crystal & system & method & remark & result \\
\hline
a free-standing (010) film of 6 cation layers cut from antipolar orthorhombic (Pbca) HfO2 & indexed on a 10.0 × 5.2 × 5.0 Å cell, with 5 H2O taken up on each face per 50 Å² cell & LDA on r2SCAN+rVV10 geometries & the same calculation in r2SCAN+rVV10 missed its lab check; the bare film is only metastable & energy change from the bare film (per H2O taken up, negative if favorable) -1.732 eV \\
a free-standing (101) film of 8 cation layers cut from polar orthorhombic (Pca21) ZrO2 & polar axis c, with 3 × (O replaced by 2 F) on each face per 37 Å² cell & LDA on r2SCAN+rVV10 geometries & not checked against measurements; includes the effect of the field from its faces' net charge; the bare film is only metastable; it may have no barrier to the lower form; only metastable & energy change from the bare film (per O replaced by 2 F, taking up HF and giving off H2O, negative if favorable) -2.270 eV \\
free-standing (001) slab of polar orthorhombic (Pca21) Hf$_{0.5}$Zr$_{0.5}$O$_{2}$ with 6 cation layers & polar axis c, Hf and Zr in alternate planes, with 1 × (O²⁻ added on the positive face and O²⁻ taken off on the negative face) per 26 Å² cell, faces named by its polarization as cut & HSE06 on r2SCAN+rVV10 geometries & not checked against measurements; the film left that phase as it relaxed, and what it became depends on the search; rough, as the bare film leaves this phase & energy change from the bare film (per pair of charges put on the faces, negative if favorable) 0.000 eV \\